DFT results

uncovered (110) face of tantalum, surface Ta atom (bonded to H and 10 Ta, and to C and Ga of the adsorbate; 0.1 Å above the adsorbate-free surface's top heavy atom) beside reacted GaMe3 (split into CH3Ga (on Ta) and 2 × CH3 (on Ta)), coverage 0.81 × 10¹⁴ cm⁻² / RPBE ΔSCF on r²SCAN+rVV10 geometries (remark: its lab check passed, but had no case like this; other products may be lower) / BE(Ta 4f7/2) relative to the Fermi edge with single-line experimental calibration: 21.94 eV / ΔBE(Ta 4f7/2) vs. the substrate peak: 0.38 eV